{"formula": "N_O defect near the interface between amorphous SiO2 and the amorphous InGaZnO4 beneath it", "case": "distance from interface 2 into the amorphous InGaZnO4: 6.3 Å", "xc": "DFT-HSE06", "remark": "one site in one model; the glass itself may hold the carrier; includes a wider rearrangement of the stack; an unsure charge correction; its depth differs with its charge; this method missed its lab check", "(+5/+3) charge transition level above the VBM of amorphous InGaZnO4 [eV]": 1.83}
{"formula": "N_O defect near the interface between amorphous Al2O3 and the amorphous InGaZnO4 beneath it", "case": "2.6 Å from interface 2 in a-Al2O3, coordinated by 2 Al", "xc": "TASK", "remark": "one site in one model; the glass itself may hold the carrier; its depth differs with its charge; the same calculation in HSE06 missed its lab check", "(+1/0) charge transition level above the VBM of amorphous InGaZnO4 [eV]": 0.92}
{"formula": "W on Ga's site near the interface of amorphous HfO2 on amorphous InGaZnO4", "case": "2.8 Å into the amorphous InGaZnO4 from interface 1", "xc": "DFT-r2SCAN", "remark": "one site in one model; one charge is only metastable; the glass itself may hold the carrier; a lower state of another sort isn't counted", "(+3/+2) charge transition level above the VBM of amorphous InGaZnO4 [eV]": 1.93, "(+3/+1) charge transition level above the VBM of amorphous InGaZnO4 [eV]": 1.86}